{"formula": "Se₃TeZn₄", "sg": "Cm, #8", "xc": "DFT-PBEsol", "E_f [eV atom⁻¹]": -0.58}
{"formula": "AgBaScTe₃", "sg": "Cmcm, #63", "xc": "PET-MAD-S 1.6 (machine-learned potential)", "E_f [eV atom⁻¹]": -1.38}
{"formula": "BaO₄Sr₃", "sg": "Pm3̄m, #221", "xc": "DFT-r2SCAN", "E_f [eV atom⁻¹]": -2.88}
{"formula": "InN₆Sc₂Y₃", "sg": "P2/m, #10", "xc": "r²SCAN+D3(BJ)", "remark": "doubtful: it includes the strain energy of another functional's geometry", "E_f [eV atom⁻¹]": -1.71}